DFT results

Task: estimate the r²SCAN result for a single interstitial Mo atom in a-NbN (atom relaxed after insertion at the largest voids, unweighted mean over sites) (remark: not checked against measurements; a learned potential made the glass; the glass settled further at some sites).
Answer: solution energy relative to bulk Mo 0.88 eV